Calculated properties

When orthorhombic Al3BP2As2 (Pmm2, No. 25) is calculated with hybrid DFT (HSE06), the calculated minimum vertical band gap is 1.467 eV.

When monoclinic Na2InScSeS3 (Pm, No. 6) is calculated with DFT (r2SCAN), the average of the 6 shortest interatomic distances from the In site is 2.669 angstrom.

When InAl4GaN6 (Cm) is calculated with DFT-LDA, the cell volume per atom is 11.1 Å³ per atom.

When orthorhombic TaAu (Pmma, No. 51) is calculated with hybrid DFT (HSE06), the mean density of states in a window of roughly ±0.2 eV centred on EF is 0.600 states/eV per atom and the mean carrier speed at the Fermi energy is 5.177 10⁵ m/s.

We ran DFT (r2SCAN) on tetragonal ScTa2Ru3 (P4/mmm, No. 123) and found that its ΔEf is -0.58 eV atom⁻¹.

When orthorhombic Li2MgBr2Cl2 (Cmmm, No. 65) is calculated with WC, the cell volume per atom is 21.2 Å³ per atom.

When tetragonal SeO2 (P42/mbc, No. 135) (-3% biaxial strain in the (001) plane) is calculated with vdW-DF-cx, the calculated band-gap energy is 3.45 eV.

When orthorhombic ordered NaMg0.5Zn0.5Sb0.25As0.75 (Fmm2, No. 42) is calculated with hybrid DFT (HSE06), the highest Gamma-point phonon wavenumber of the calculated cell is 277.8 cm⁻¹.